Calculated properties

| Formula | Symmetry | Functional | Remark | Result |
|---|---|---|---|---|
| orthorhombic InSc2AgTe4 | No. 63 | r²SCAN+rVV10 | - | DOS at the Fermi level (SOC included) 0.03 per eV per atom |
| YNi5Al | Pnma | DFT (r2SCAN) | - | magnetic moment per atom 0.00 Bohr magnetons per atom |
| Ti9ZnAl2 | P4/mmm | DFT (r2SCAN) | - | ρλ along the worst axis 20.6 ×10⁻¹⁶ Ω m² |
| tetragonal Bi8Cu3La4 | No. 115 | r²SCAN+rVV10 | - | absorptive part of the interband relative permittivity at 3 eV 17; absorptive part of the interband relative permittivity at 5 eV 8.2 |
| Na3Ni2PtO6 | C2/m | r²SCAN+U | - | DOS at the Fermi level (SOC included) 0.50 per eV per atom |
| monoclinic TiLi11P5 | No. 8 | r²SCAN + SOC | - | spin splitting ΔE_VB 0.00 meV; magnitude of the conduction-band spin splitting 24 meV |
| LaRuPtGa2 | P4/nmm | DFT (r2SCAN) | - | bare conduction-electron plasma energy E_p 3.64 eV; minimum Drude plasma frequency over polarization directions 2.93 eV; energy of the lowest plasmon mode 12.99 eV; −Re(ε)/Im(ε) at a wavelength of 633 nm 0.16; opaque-surface solar absorptance α_sol 41 %; T_vis of a 10 nm film 25 % |
| rhombohedral CuSbS3 | No. 148 | r²SCAN+rVV10 | - | hole effective mass in the ab plane 0.53 m_e; m_h* along c 25 m_e |
| monoclinic CuPtLa2 | No. 11 | DFT (r2SCAN) | - | calculated energy band gap 0.00 eV |
| Y2MgInN | P4/mmm | DFT (r2SCAN) | - | V_zz at the Y nucleus -13.4 ×10²¹ V/m²; EFG asymmetry parameter η at the Y site 0.12; V_zz at the Mg nucleus -2.67 ×10²¹ V/m²; EFG asymmetry parameter η at the Mg site 0.00; magnitude of the Mg quadrupole coupling constant 12.9 MHz; highest zero-field quadrupole resonance frequency of the Mg nuclei 3.86 MHz |
| Y2ZrSe5 | Pnma | DFT (r2SCAN) | - | ΔH_f -1.92 eV per atom |
| hexagonal In2CuHf6 | No. 189 | DFT (r2SCAN) | - | DOS at E_F 0.71 per eV per atom |
| tetragonal InPd7P2Te2 | No. 139 | DFT (r2SCAN) | - | B_0 121 GPa |
| hexagonal Al5InBa5 | No. 187 | DFT (r2SCAN) | metallic, and in good metals electrons carry most of the heat | ratio of bulk to shear moduli (K/G) 1.61; longitudinal sound velocity 3.49 km s⁻¹; shear wave velocity 2.04 km s⁻¹; mean sound speed 2.26 km s⁻¹; Debye temp. 210 K; minimum lattice thermal conductivity 0.41 W/m·K |
| monoclinic OsRbOBr4 | No. 12 | r²SCAN+rVV10 | - | magnetic moment per atom 0.00 Bohr magnetons per atom |
| orthorhombic Mo5Ta7 | No. 65 | DFT (r2SCAN) | - | absorptive part of the interband relative permittivity at 0.5 eV 66; absorptive part of the interband relative permittivity at 0.75 eV 39; absorptive part of the interband relative permittivity at 1 eV 29; absorptive part of the interband relative permittivity at 1.25 eV 23; absorptive part of the interband relative permittivity at 1.5 eV 22; absorptive part of the interband relative permittivity at 2 eV 22 |